Simulation summary

fluorite-type SiO₂; r²SCAN; energy relative to the C2221 structure: 1336 meV/atom
orthorhombic Y₃TaO₇ (space group Cmcm, orthorhombic); AM05 (remark: doubtful: it includes the strain energy of another functional's geometry); energy relative to the C2221 structure: 2.97 meV/atom
tetragonal rutile SnO₂; rSCAN (remark: doubtful: it includes the strain energy of another functional's geometry); energy relative to the C2221 structure: -479.0 meV/atom
tetragonal BaTiO₃; GGA-PBE; energy relative to the C2221 structure: 0.46 meV/atom
α-GaPO4 (space group P3121); GGA-PBE; energy relative to the C2221 structure: 5.23 meV/atom